First-principles data

With PET-OMAD-S (machine-learned potential), we obtain for 6H-SiC in P63mc, #186 (initial space group P63mc, form 1) a total energy with respect to the R3m structure of -1.24 meV per atom.